Within PBEsol ΔSCF on r2SCAN+rVV10 geometries, a Zn atom (bonded to 2 C, and to O and 2 Zn of the surface) of intact adsorbed ZnEt2 on (0001)-oriented wurtzite-phase ZnO, surface-hydroxylated to 5.6 bridging OH groups/nm² (surface coverage 0.92 nm⁻²) (remark: not checked against measurements; the slab has an unscreened polarization field; at best metastable, as a reacted form is lower; a bond of the surface opens) is found to have a ΔE_B(Zn 2p3/2) relative to Zn bonded to 2 C in gas-phase DEZ of -3.26 eV.